Task: estimate the DFT-r2SCAN result for CsIClF in R3m.
Answer: ΔHf -1.63 eV atom⁻¹

Q: What does r2SCAN+rVV10 give for MgCaSb in I4/mmm?
A: The magnetic moment per atom is 0.00 μB/atom.